FeB-type NiY (010) surface (Pnma), 8.1 Å thick film
functional: DFT-r2SCAN
electron work function: 3.43 eV

Cu2STe (P4mm), free-standing 2D crystal, 3-layer stack
functional: DFT (LDA)
remark: doubtful
electron work function: 4.97 eV

CoVSi (010) surface (Pnma), 5.3 Å thick film
functional: DFT-r2SCAN
electron work function: 4.75 eV

Al4CuRh (100) surface (I422), 9.0 Å thick film
functional: DFT-PBE
electron work function: 4.34 eV